Computed values

r²SCAN run on trigonal CaLaLuO2F4 (space group P3m1, No. 156) finished: volume = 13.8 Å³/atom